Computed values

With r2SCAN+rVV10, we obtain for Rb2BaUSe4 (P2/m) a U–Se nearest-neighbor distance of 2.80 Å, a Ba–Se nearest-neighbor distance of 3.21 Å and a Rb–Se nearest-neighbor distance of 3.36 Å.